formula, space group, system, functional, remark, result
Ni(cyclo[CCHCHCHCH])(NO) adsorbed on Si-terminated NiSi2(111), -, -, rev-vdW-DF2, this method missed its lab check, "reaction energy of formation from solid nickel and the gases CH₄, NH₃, H₂O and H₂ 7.67 eV"
ZrO2, P42/nmc, "interstitial Pd, in the growth that favours it most, with chemical potentials relative to the elements of 0 eV for Pd", r2SCAN with HSE06 band edges, a lower state may be missing; an unsure finite-size correction; not checked against measurements, formation energy at the VBM for charge state +4 -5.05 eV
disordered RuO₂ on Ru(0001) with an OH density of 3.8 nm⁻² (ruthenium native-oxide model), -, "reaction pyridine → C5H4N* + H* (by C-H scission), 1.57 nm² periodic slab model", r2SCAN+rVV10, one patch of a glass that a learned potential made, "qB(reacting Ru, TS) from Bader charge analysis 1.30 e; qB(reacting O, TS) from Bader charge analysis -0.87 e; qB(reacting C, TS) from Bader charge analysis 0.30 e; qB(reacting H, TS) from Bader charge analysis 0.39 e"
corundum (Al₂O₃), -, "H-Ge pair (Hᵢ–Ge_{Al}), charge -1, spin 1/2, about C3 symmetry, nucleus: O with 3 Al at 1.83 to 1.91 Å and 1 Ge at 1.95 Å, 1.95 Å from the atom with the most spin, mean of 3 alike", DD-PBE0 on HSE06 geometries, -, ¹⁷O hyperfine coupling (Axx + Ayy + Azz)/3 -58.4 MHz; b(¹⁷O) in A∥ = a + 2b -11.6 MHz; oxygen-17 quadrupole coupling constant (QCC) 2.57 MHz; net unpaired spin inside the atomic Voronoi polyhedron 0.067 electrons